* Fe2GeO5 (space group Cmcm), (001) surface, 4.7 Å slab: SevenNet-l3i5 (machine-learned potential) surface energy σ 1.12 J m-2
* CuAuNi2 (space group I-4m2), (100) surface, 7.3 Å slab: EAM (force field) surface energy σ 1.50 J m-2
* RuCoGaGe (space group F-43m), (110) surface, 10.4 Å film: HSEsol (remark: doubtful: it includes the strain energy of another functional's geometry) surface energy σ 1.55 J m-2
* Mo2TaTi (space group Cmcm), (110) surface, 10.3 Å slab: rev-vdW-DF2 (remark: doubtful: it includes the strain energy of another functional's geometry) surface energy σ 3.05 J m-2